Q: What does WC give for the neutral point defect As$_\text{Cu}$ in PdCuAsO (space group P4/nmm, No. 129) (simulation box of 32 atoms)?
A: The mean density of states in a window of roughly ±0.4 eV centred on E$_F$ is 0.569 states/eV per atom.

Task: estimate the r2SCAN result for MnRu$_4$FeGa$_2$ (space group P4/mmm, No. 123).
Answer: mean density of states in a window of roughly ±0.4 eV centred on E$_F$ 0.612 states/eV per atom and highest spin moment of any atom 3.048 μ_B

Task: estimate the PBEsol result for the point defect Sb$_\text{Ge}$ (site 1 of 3) in Ge$_5$Te$_6$ (space group C2/m, No. 12) (1/15 substitution).
Answer: mean density of states in a window of roughly ±0.4 eV centred on E$_F$ 0.464 states/eV per atom

Q: What does LDA give for C15 ZrCr2 (space group Fd-3m)?
A: The mean density of states in a window of roughly ±0.4 eV centred on E$_F$ is 0.882 states/eV per atom.